{"compound": "W2Nb2CN", "space_group": "P3m1", "method": "PET-MAD-S 1.6 (machine-learned potential)", "bulk modulus [GPa]": 262}
{"compound": "ordered Cd0.25Hg0.75Te0.75Se0.25", "space_group": "Cm", "method": "Stillinger-Weber (force field)", "bulk modulus [GPa]": 45}
{"compound": "ordered Zr0.5Ti2.5Sn", "space_group": "I4/mmm", "method": "SevenNet-l3i5 (machine-learned potential)", "bulk modulus [GPa]": 109}
{"compound": "ScInAlN3", "space_group": "P3m1", "method": "PET-OMAD-S (machine-learned potential)", "bulk modulus [GPa]": 209}
{"compound": "In3Ti3AlAs7", "space_group": "R3m", "method": "MACE-MPA-0 (machine-learned potential)", "bulk modulus [GPa]": 49}
{"compound": "ordered Hg0.25Cd0.75S0.25Te0.75", "space_group": "R3m", "method": "GGA-PBEsol", "bulk modulus [GPa]": 44}
{"compound": "CGe2Si2", "space_group": "R3m", "method": "GGA-PBEsol", "bulk modulus [GPa]": 90}
{"compound": "Hf4ZnN2S", "space_group": "P-6m2", "method": "GGA-PBEsol", "bulk modulus [GPa]": 175}